Simulation summary

formula; symmetry; method; density of states within about 0.2 eV of the Fermi level [states/eV per atom]
intermetallic LiCaCu4; Cmmm; PBEsol; 0.399